Computed values

At the ωB97M-V//ωB97X-D3(BJ) level, dissociative electron attachment to gas-phase V(O)H2 yielding H⁻ and V(O)H (remark: not checked against measurements) shows a thermodynamic energy threshold E_thr at 0 K of 1.60 eV. At the LAK on r2SCAN geometries level, a Zn atom (bonded to 5 O at 2.02 to 2.12 Å) in amorphous In-Ga-Zn oxide (In:Ga:Zn = 5:1:6) (defect-free, quenched sample 3) (remark: such values missed their lab check; a learned potential made the glass) shows a QCC C_Q for Zn-67 of 12.2 MHz. According to ωB97X-D3(BJ), gaseous InMe3(CO) (name: carbonyltrimethylindium) has a Hirshfeld partial charge on indium of 0.51 e, a charge per CH3 ligand (Hirshfeld) of -0.22 e and a Hirshfeld charge of the carbonyl ligand of 0.14 e. According to LAK on r2SCAN geometries, GaAs (F-43m) with a substitutional silicon concentration of 1.4×10²¹ cm⁻³ (6.25% of the gallium sublattice) (neutral dopants on a regular lattice, r2SCAN cell of the dopant-free crystal, SOC off) (remark: not checked against measurements) has a L-valley energy relative to the conduction band minimum in the undoped host of 0.276 eV and a doping-induced shift of the L valley relative to the conduction band edge of 0.004 eV. At the binary-encounter-Bethe (BEB) theory on Hartree-Fock orbitals with an ωB97M-V threshold level, gaseous SiH2Et (name: ethyldihydridosilicon) (remark: not checked against measurements) shows a total ionisation cross section σ_ion for 8 eV electrons of 0.0131 Å², a total ionisation cross section σ_ion for 10 eV electrons of 0.367 Å², a total ionisation cross section σ_ion for 12 eV electrons of 0.703 Å², a total ionisation cross section σ_ion for 15 eV electrons of 1.73 Å², a total ionisation cross section σ_ion for 20 eV electrons of 4.00 Å² and a total ionisation cross section σ_ion for 30 eV electrons of 7.21 Å². According to RPBE ΔSCF on r2SCAN+rVV10 geometries, a Ta atom (bonded to 5 N, and to N of the surface) of intact adsorbed Ta(NMe2)5 on bare TiN(100) (coverage 0.86 per nm²) (remark: its lab check passed, but had no case like this; its calibration, in a metal, may not carry over; less sure for a transition metal in a compound) has a binding energy of the Ta 4f7/2 photoemission line (zero at the Fermi level, calibrated using one measured line) of 24.21 eV. At the PBEsol level, wz-Al0.75Sc0.25N with a cation-site Y concentration of 16.7% ((0001) thin film under -2% biaxial strain, one quasirandom Al28Sc12Y8N48 supercell, monodomain state) (remark: not checked against measurements) shows a piezoelectric coefficient e33 of 2.12 C m⁻², a piezoelectric coefficient e31 of -0.79 C m⁻², a piezoelectric coefficient e15 of -0.47 C m⁻² and an e31,f piezoelectric coefficient of a substrate-clamped film of -2.12 C m⁻². At the HSE06 level, wurtzite AlN with Mg on 4.17% of the cation sites and V on 2.08% of the cation sites (stress-free, one quasi-random Al45Mg2VN48 cell) shows an ε⊥^S (static, E ⊥ c) of 8.12 and a static dielectric constant along c at fixed strain of 9.76. According to LDA on r2SCAN+rVV10 geometries, S in place of N at the 180° domain wall on (10-10) in wurtzite AlN (the zigzag inversion boundary IDB*, charge +1, one defect per 93 Å² of wall, wall moving held flat) (remark: not checked against measurements) has a total barrier to moving the same area of domain wall with no defect present of 2.976 eV. According to r2SCAN, an In atom (bonded to 6 O; 3.83 Å from the defect) at interstitial H (charge +1; as a hydroxyl; nearest metals Zn at 2.4 Å, In at 2.5 Å, Zn at 2.6 Å, In at 2.7 Å and Zn at 2.7 Å) in amorphous oxide of In and Zn in the atomic ratio 1:1 (remark: not checked against measurements; a learned potential made the glass; includes a lasting rearrangement of the glass; without the cell's charged background, about 0.2 eV higher per unit of positive charge; with the core hole its sign may differ) has an initial-state In 1s core-level binding energy shift relative to the In average in the defect-free film of -0.03 eV and an In 1s BE shift (initial state only, same atom, defective minus pristine) of -0.07 eV. At the PBE0-D3(BJ) on r2SCAN+rVV10 geometries level, the reaction Si-O + H2O → Si-OH + H-O of one molecule with one Si-O bond in a-CaMgSi2O6 (for one 1.61 Å Si–O bond chosen for a low-energy transition state, attacked Si bonded to 4 O, leaving O bonded to 1 Si and 3 Ca at 94°, 105° and 136° to that bond) (remark: a learned potential made the glass; the attacked bond doesn't fully break) shows a calculated zone-centre energy gap of the cell at the product geometry of 6.67 eV. According to LAK on r2SCAN geometries, an In atom (bonded to 6 O at 2.13 to 2.27 Å) in amorphous oxide of In and Zn in the atomic ratio 2:1 (quenched, defect-free, sample ID 2) (remark: such values missed their lab check, which had only other elements; a learned potential made the glass) has a ¹¹⁵In NQCC (C_Q) of 151 MHz. At the rev-vdW-DF2 level, a cyclo[C(CH2CH3)(SiH)CHCHCHCH] adsorbate on CsCl-type RuSi(110), Ru/Si-terminated (remark: this method missed its lab check) shows a formation energy referenced to gas-phase CH4, SiH4 and H2 of 5.31 eV. According to r2SCAN+rVV10, H2 adsorbed on β-Si3N4(0001) with 6.0 OH and 6.0 NH per nm², carrying the product of Mo(CO)6 → Mo(CO)5* + CO (1.50 nm² surface unit cell) (remark: the slab has a lower form) has a Δμz of the cell on adsorption, with z along the outward normal and positive meaning positive end outward of 0.00 e Å, a zero-point vibrational energy correction to E_ads of 0.06 eV and a harmonic adsorption entropy at 250 °C and 1 bar of -78 J/(mol K). According to a collision-limit estimate on ωB97M-V//PBE0-D3(BJ), the gas-phase reaction Ir(allyl)(chd) → Ir(allyl) + chd (chd: 1,3-cyclohexadiene) (remark: not checked against measurements) has a log10 of an upper bound on the high-pressure rate constant in s⁻¹ at 200 °C of -15.5, a log10 of an upper bound on the high-pressure rate constant in s⁻¹ at 300 °C of -9.4 and a log10 of an upper bound on the high-pressure rate constant in s⁻¹ at 400 °C of -5.1. At the rev-vdW-DF2 level, the reaction SiH2SiH2* → 2 SiH2* on Mo/Si-terminated tetragonal MoSi2(110) shows a stretched Si–Si distance of the dissociating bond in the transition state of 3.24 Å, a magnitude of the imaginary frequency at the transition state in the rigid-slab approximation of 113 1/cm, a net QTAIM charge on the adsorbate in the transition state of -0.53 e and a zero-point energy correction to the forward activation energy of -0.04 eV. At the rev-vdW-DF2//r2SCAN+rVV10 level, GeCl4 adsorbed on Ge(100)-(2×1):H with one H per dimer atom (1.28 nm² surface unit cell) (remark: not checked against measurements) shows an adsorption energy for molecular (undissociated) adsorption, negative if favorable of -0.31 eV. At the r2SCAN+rVV10 on rev-vdW-DF2 geometries level, an ordered monolayer of the phosphonic acid C6H7O3P (R-PO(OH)2 → RPO3* + H2, R = phenyl) on (111) face of bare copper (molecules packed at 4.55 per nm², 2 to a cell) (remark: this kind of calculation missed its lab check; such changes were mostly too negative) shows a work function change upon coating of -1.31 eV. According to ωB97M-V/SMD//B3LYP-D4 with 12 explicit outer waters plus a DLPNO-CCSD(T) correction found without them, the aqueous equilibrium [Sn(OH)(H2O)3]⁺ ⇌ [Sn(OH)2(H2O)] + H2O + H⁺ (remark: the same calculation in ωB97M-V/SMD missed its lab check; the method's mean absolute error on like measurements is 1.9 log units) has a −log₁₀ Ka (T = 25 °C) of 5.1. According to LDA, an antiparallel bilayer of PtS2 on H-MoTe2 in AbA BaC stacking (sites lettered from the bottom, anions in capitals, strained to a common lattice) (remark: not checked against measurements) has a valence-band maximum (VBM) vs. vacuum above the slab of -5.538 eV and a conduction band edge with respect to the vacuum level above the slab of -4.827 eV. According to HSE06 ΔSCF on r2SCAN+rVV10 geometries, a surface Al atom (bonded to 3 N, and to C of the adsorbate; 0.1 Å above the adsorbate-free surface's top heavy atom) beside intact adsorbed AlMe3 on bare AlN(10-10) surface (adsorption density 1.08 nm⁻²) (remark: its lab check passed, but had no case like this; at best metastable, as a reacted form is lower) has an Al 2p3/2 CLS relative to the substrate component of 0.57 eV. According to B3LYP-D4/C-PCM, the first transition state in the aqueous cleavage of the Si-B bond of SiH2(OH)-BH3⁻ (a cluster model of boron-doped silicon) by water (3 further explicit waters, in pure water, direct path with no adduct; at this point: H transfer) has a silicon–boron separation along the bond to the leaving group of 2.016 Å and a magnitude of the imaginary frequency ν‡ of 518 1/cm. At the optB88-vdW//rev-vdW-DF2 level, the reaction NH2N* → NHN* + H* on Ru(0001) (remark: the same calculation in rev-vdW-DF2 missed its lab check) shows a forward barrier Ea,fwd, referenced to the adsorbed reactant of 1.12 eV. At the ωB97X-D3(BJ) level, gaseous MoCl4(PMe3)2⁻ (quartet, anion of: tetrachlorobis(trimethylphosphine)molybdenum) shows a maximum Hirshfeld spin population on a single Cl atom of 0.11 and a Hirshfeld spin population on each trimethylphosphine ligand of 0.08. According to HISS, O at an interstitial site in amorphous In-Ga-Zn oxide (In:Ga:Zn = 1:1:2 at. ratio) (at a site where it rests at charge 0 as a peroxide ion, with O bonded to Ga at 1.97 Å, Ga at 2.05 Å, and O bonded to Ga at 1.92 Å, Zn at 1.95 Å, Fermi level at the conduction band minimum, against ½O2) (remark: a learned potential made the glass; not checked against measurements, and a related check on crystals missed; one site in one model) has an energy required to form the defect in charge state 0 of 0.65 eV. At the r2SCAN+rVV10 level, substitutional Cu on the N site (Cu_N) in freestanding monolayer h-BN (remark: a lower bound, as the guest's own compounds aren't counted; not checked against measurements) shows a neutral dopant formation energy in B-rich conditions with fcc Cu as the dopant reference of 6.42 eV and a neutral dopant formation energy in N-rich conditions with fcc Cu as the dopant reference of 9.11 eV. At the collision-limit rate theory on ωB97M-V//ωB97X-D3(BJ) level, the reaction ScBr3(g) + SiH3N(CH3)2(g) → Sc(N(CH3)2)Br2(g) + SiH3Br(g) (ligand exchange) (remark: not checked against measurements; no saddle was found, and the real rate may be far lower; the pair may be trapped as a complex) shows an upper-bound log₁₀[k∞(100 °C)/(cm³ molec⁻¹ s⁻¹)] of -15.4, an upper-bound log₁₀[k∞(200 °C)/(cm³ molec⁻¹ s⁻¹)] of -14.2, an upper-bound log₁₀[k∞(300 °C)/(cm³ molec⁻¹ s⁻¹)] of -13.4 and an upper-bound log₁₀[k∞(400 °C)/(cm³ molec⁻¹ s⁻¹)] of -12.8. According to PBEsol on r2SCAN+rVV10 geometries, a (001) superlattice of anatase TiO2 and SiO2 (3 and 1 cation planes in turn, stress-free, space group C2, the ideal anatase cell's axes a ≤ b) (remark: this method missed its lab check) has an ε∞,aa of 5.80, a high-frequency dielectric constant along b of 5.80 and an optical dielectric constant along the c axis of 5.61. According to scalar-relativistic PBE0, an isolated pair of neutral Rh and W atoms (lowest electronic state found, relative to the separate atoms) (remark: not checked against measurements; lacks spin-orbit coupling, which matters here) has an interaction energy at a separation of 1.1 Å of 135.9 eV, an interaction energy at a separation of 1.2 Å of 80.89 eV, an interaction energy at a separation of 1.3 Å of 47.11 eV, an interaction energy at a separation of 1.4 Å of 26.34 eV, an interaction energy at a separation of 1.5 Å of 13.68 eV and an interaction energy at a separation of 1.6 Å of 6.085 eV. At the rev-vdW-DF2 level, the band of the Mo-F stretch of F bonded to Mo (mixed with the bend of OH bonded to two Al; the lower in wavenumber of 2 such; one mode per cell) at the reacting site after the step O-H* + MoF6 → O-MoF5* + HF on hydroxylated α-Al2O3(0001) surface with 15.3 bridging OH groups per nm² (1.4 nm² supercell) (remark: not checked against measurements; the product may have lower forms; less sure, as it couples to atoms that were held) shows an infrared intensity per cell for polarization perpendicular to the surface of 15 km/mol. According to r2SCAN ΔSCF, the (B(Ge) + P(Si)) complex in zinc-blende Si0.5Ge0.5 (F-43m) (an ordered alloy, charge 0, atom: Ge with 3 Si at 2.41 to 2.43 Å and 1 P at 2.43 Å, 2.4 Å from the defect) (remark: such values missed their lab check; one k-point can split like atoms by about 0.3 eV) has a ΔEB(Ge 2p) relative to the perfect crystal of 0.40 eV, an initial-state contribution to the Ge 2p core-level shift relative to the perfect crystal of 0.39 eV and a final-state relaxation contribution to the Ge 2p BE shift from the perfect-lattice value of 0.01 eV. According to HSE06, near-interface oxygen vacancy in a-Al2O3/a-SiO2 (at a depth of 4.5 Å in amorphous SiO2 from interface 2, 2-fold coordinated by Si) (remark: one site in one model) has a net magnetic moment (spin only) in charge state +2 of 0.00 μ_B and a minimum silicon–silicon separation across the vacancy in the +2 charge state of 4.12 Å.